Calculated properties

Q: What does HSE06 (partly with r²SCAN force constants) + T-matrix give for Ti on Si's site in 4H-SiC (P63mc) (4H polytype, quasi-cubic (k) Si site, neutral) (remark: not checked against measurements; from a small supercell, whose images affect the defect strongly)?
A: The phonon-scattering resonance frequency f_res is 6.2 THz.

Task: estimate the PBEsol (partly with r²SCAN force constants) + T-matrix result for As incorporated on the Al sublattice in aluminum nitride (AlN) (zero net charge) (remark: not checked against measurements).
Answer: phonon-scattering resonance frequency f_res 3.2 THz

Q: What does r²SCAN + T-matrix give for Ru on Ga's site in wurtzite GaN (P63mc) (charge +1) (remark: not checked against measurements; the defect's scattering is probably a little low; a weak resonance can come from the cell's size)?
A: The phonon-scattering resonance frequency f_res is 3.3 THz.

Q: What does PBEsol (partly with r²SCAN force constants) + T-matrix give for Pt on Si's site in beta-Si3N4 (P63/m) (charge -4, Pt relaxed off the site) (remark: not checked against measurements; the defect's scattering is probably a little low; a weak resonance can come from the cell's size; this method makes the pure crystal's conductivity far too high)?
A: The phonon-scattering resonance frequency f_res is 2.3 THz.

Task: estimate the HSE06 (partly with r²SCAN force constants) + T-matrix result for La incorporated on the Zn sublattice in zinc indium gallium oxide (ZnInGaO4) (R3m) (ordered host, defect in charge state +1) (remark: not checked against measurements; the defect's scattering is probably a little low; a weak resonance can come from the cell's size; the real, disordered material conducts heat much less well).
Answer: phonon-scattering resonance frequency f_res 1.6 THz

Q: What does PBEsol (partly with r²SCAN force constants) + T-matrix give for Ti incorporated on the B sublattice in c-BN (net charge +1 e) (remark: not checked against measurements; the defect's scattering is probably a little low; a weak resonance can come from the cell's size; from a small supercell, whose images affect the defect strongly)?
A: The phonon-scattering resonance frequency f_res is 6.5 THz.

Q: What does r²SCAN + T-matrix give for Pd on Si's site in diamond cubic Si (Fd-3m) (neutral) (remark: not checked against measurements; rough, as its electronic state depends on the k-points; rough, as an atom is too loosely held to be harmonic)?
A: The phonon-scattering resonance frequency f_res is 1.1 THz.

Task: estimate the HSE06 (partly with r²SCAN force constants) + T-matrix result for interstitial As in diamond (C) (charge state +1, 2 unpaired electrons) (remark: not checked against measurements; leaves out scattering by the defect's spin or reorientation; from a small supercell, whose images affect the defect strongly).
Answer: phonon-scattering resonance frequency f_res 5.9 THz